Calculated properties

Task: estimate the r2SCAN result for the (001) surface of orthorhombic ZrSi2 (space group Cmcm) (7.4 Å thick layer) (remark: doubtful: it includes the strain energy of another functional's geometry).
Answer: surface energy σ 1.57 J/m²

Q: What does LDA give for the (100) surface of orthorhombic GaB2N3 (space group Imm2) (8.2 Å thick layer) (remark: doubtful: it includes the strain energy of another functional's geometry)?
A: The surface energy σ is 1.96 J/m².

Task: estimate the PBEsol result for the (100) surface of tetragonal ordered Ga0.2Al0.8P (space group I-4) (4.3 Å thick layer).
Answer: surface energy σ 1.23 J/m²

Task: estimate the PET-OMat-S (machine-learned potential) result for the (0001) surface of hexagonal TaSi2 (10.9 Å thick layer).
Answer: surface energy σ 1.96 J/m²

Q: What does MACE-MPA-0 (machine-learned potential) give for the (100) surface of tetragonal LaAuAl3 (space group I4mm) (4.4 Å thick layer)?
A: The surface energy σ is 1.10 J/m².

When ZrO2 (monoclinic, P21/c) is measured, the mean surface energy is 2.9 J/m² (surface enthalpy, hydrated surface, averaged over facets, calorimetry on nanoparticles).
Q: What does vdW-DF-cx give for the (010) surface of baddeleyite (ZrO2) (5.2 Å thick layer) (remark: doubtful: it includes the strain energy of another functional's geometry)?
A: The surface energy σ is 2.66 J/m².

Q: What does LDA give for the (10-10) surface of Cd3Zn3TeS2Se3 (space group P31m) (6.3 Å film) (remark: doubtful: it includes the strain energy of another functional's geometry)?
A: The surface energy σ is 0.50 J/m².

Task: estimate the PBEsol result for the (001) surface of TiN (6.3 Å thick layer).
Answer: surface energy σ 1.49 J/m²

Q: What does SevenNet-0 (machine-learned potential) give for the (11-20) surface of rhombohedral B2NP (space group R3m) (5.8 Å thick layer)?
A: The surface energy σ is -0.15 J/m².

Q: What does MACE-MPA-0 (machine-learned potential) give for the (11-20) surface of rhombohedral Co2PtNi2 (space group R3m) (3.9 Å thick layer)?
A: The surface energy σ is 2.18 J/m².

Task: estimate the MACE-MPA-0 (machine-learned potential) result for the (010) surface of monoclinic InGaAl2P4 (space group Cm) (5.9 Å thick layer).
Answer: surface energy σ 0.72 J/m²

Task: estimate the MEAM (force field) result for the (001) surface of tetragonal NiCu2 (space group I4/mmm) (15.8 Å thick layer).
Answer: surface energy σ 1.39 J/m²